Calculated properties

Q: What does SevenNet-0 (machine-learned potential) give for Y5Ag (P4/mmm)?
A: The K_0 is 49 GPa.